DFT results

| compound | space group | functional | result |
|---|---|---|---|
| BiY$_3$S$_6$ | P2$_1$/m | HSE06 | theoretical least direct gap 2.09 eV; theoretical band gap with spin-orbit coupling 1.77 eV |
| stannite-type InZn$_2$CuS$_4$ | - | HSE06 | theoretical least direct gap 2.05 eV |